Computed values

Q: What does non-spin-polarized r²SCAN+rVV10//rev-vdW-DF2 give for the reaction Hdmpd* → dmpd* + H* on Ru(10-11) (Hdmpd: 2,4-dimethyl-1,3-pentadiene, dmpd: 2,4-dimethylpentadienyl) (remark: the same calculation in rev-vdW-DF2 missed its lab check; these minima needn't be the lowest)?
A: The ΔE‡_fwd relative to the local minimum adjoining the TS on the reactant side is 0.009 eV and the E_a,rev from the local minimum directly following the TS is 0.482 eV.

Q: What does r²SCAN+rVV10 give for the 6-cation-layer free-standing (10-10) slab of hexagonal wurtzite GaN (P63mc) (2×1 in-plane cell, uptake of 2 NH3 per face per 33 Å²) (remark: not checked against measurements)?
A: The average cation Bader charge in cation layer 1 from the surface (averaged over both surfaces) is 1.64 e, the average cation Bader charge in cation layer 2 from the surface (averaged over both surfaces) is 1.62 e and the average cation Bader charge in cation layer 3 from the surface (averaged over both surfaces) is 1.62 e.

Task: estimate the r²SCAN+rVV10 result for silicon (100)-(2×1) with a single hydrogen on each dimer atom, after 1.7 H per nm² are replaced by fluorine (1.18 nm² surface cell) (remark: this method missed its lab check on level shifts).
Answer: change in the vacuum level from the unmodified surface, with potentials aligned deep in the slab 0.39 eV

Task: estimate the HSE06 (partly with r²SCAN force constants) + T-matrix and Boltzmann transport result for a Pb substitutional on Mg in rock-salt MgO (neutral charge state, defect density 1×10²⁰ cm⁻³) (remark: the same calculation in r2SCAN missed its lab check).
Answer: mean phonon-defect scattering rate τ⁻¹ at 2 THz from the mass perturbation V_M alone 15 ns⁻¹, mean phonon-defect scattering rate τ⁻¹ at 3 THz from the mass perturbation V_M alone 690 ns⁻¹, mean phonon-defect scattering rate τ⁻¹ at 4 THz from the mass perturbation V_M alone 150 ns⁻¹, mean phonon-defect scattering rate τ⁻¹ at 6 THz from the mass perturbation V_M alone 44 ns⁻¹, mean phonon-defect scattering rate τ⁻¹ at 8 THz from the mass perturbation V_M alone 26 ns⁻¹ and mean phonon-defect scattering rate τ⁻¹ at 12 THz from the mass perturbation V_M alone 22 ns⁻¹

Task: estimate the LC-ωPBE-D3(BJ)/SMD//B3LYP-D4 result for the reaction of H3O⁺(aq) with the InN model cluster In(OH)F(H2O)-NHIn(OH)2(H2O) that hydrolyzes the In–N bond (3 extra explicit H2O, [etchant] = 1 M, hydrolysis pathway) (remark: this method missed its lab check; the change with temperature is unreliable; the metal has fewer neighbors than in many solids, so may react far more easily than its film; the metal may hold too few waters; ωB97M-V's barriers on metals are below measured ones; forms with a further bridge, which can be much lower, were left out).
Answer: log10 of the pseudo-first-order Eyring rate constant per bond in s⁻¹ at 80 °C and 1 mol/L etchant 1.6 and log10 of the pseudo-first-order Eyring rate constant per bond in s⁻¹ at 160 °C and 1 mol/L etchant 3.6

Q: What does r2SCAN meta-GGA give for a Ga atom (bonded to 4 O; to 5 O without the defect; 3.98 Å from the defect) at an O vacancy holding two H (charge 0; as two H on metals; the missing O was bonded to 3 In and 1 Zn; nearest metals In at 1.8 Å, Zn at 2.0 Å, In at 2.2 Å, In at 2.6 Å and Ga at 3.5 Å) in non-crystalline InGaZnO4 (remark: such values missed their lab check; a learned potential made the glass; includes a lasting rearrangement of the glass; the sign means little, as η is near 1)?
A: The ⁷¹Ga quadrupolar coupling constant C_Q is -19.7 MHz and the η_Q is 0.90.

Task: estimate the a collision-limit estimate on ωB97M-V//PBE0-D3(BJ) result for the gas-phase reaction GaH2Me → GaH2 + Me (remark: not checked against measurements).
Answer: log10 of the upper-bound first-order rate constant (s⁻¹) in the high-pressure limit at 200 °C -17.0, log10 of the upper-bound first-order rate constant (s⁻¹) in the high-pressure limit at 300 °C -10.9 and log10 of the upper-bound first-order rate constant (s⁻¹) in the high-pressure limit at 400 °C -6.6

Task: estimate the r²SCAN+rVV10 result for the reaction Si (adatom) + Ge (top layer) → Si (top layer) + Ge (adatom) (an adatom's exchange into the top layer) on clean Ge-terminated Si(001)-(2×1) (2.36 nm² surface cell).
Answer: zero-point vibrational energy correction to the barrier height -0.01 eV and zero-point correction to ΔE_rxn 0.00 eV